| formula | space group | functional | remark | result |
|---|---|---|---|---|
| Hf3TaMn8 | P1 | r²SCAN | - | largest sphere-integrated spin magnetic moment 3.07 Bohr magnetons |
| Ca12Zn6Ga | Im-3 | r²SCAN | - | plasma frequency ωp 2.25 eV; root-mean-square Fermi velocity 3.63 ×10⁵ m/s; product of resistivity and mean free path 38.4 ×10⁻¹⁶ Ω m² |
| Sc3Ru2Zn | P-3m1 | r²SCAN | - | resistivity–mean free path product along the worst axis 25.2 ×10⁻¹⁶ Ω m² |
| La3SbAsO | P2_1/m | r2SCAN+rVV10 | metallic, and in good metals electrons carry most of the heat | bulk modulus divided by modulus of rigidity 1.65; compressional wave velocity 4.16 km s⁻¹; shear wave velocity 2.41 km s⁻¹; Debye sound velocity vD 2.67 km s⁻¹; Debye temperature (ΘD) 257 K; κph,min 0.52 W/(m·K) |